Within GW (G0W0 from LDA), tetragonal ordered Hf₀.₅Zr₀.₅O₂ (P4̄m2, tetragonal) (under uniaxial strain of +3% in the [001] direction) is found to have a computed minimum direct band gap of 6.196 eV.